YRu2Si2 in I4/mmm, neutral V_Y center, simulation box of 25 atoms by PBEsol => mean outward shift of the defect site's first shell of neighbours 0.000 Å, largest shift of a host atom 0.018 Å